Pb2Sn2HgS5 [Cm], Cm order with 50% unlike pairs by r²SCAN → relative energy taking the Cm atomic ordering with 14% unlike-species pairs as zero -2.858 meV per atom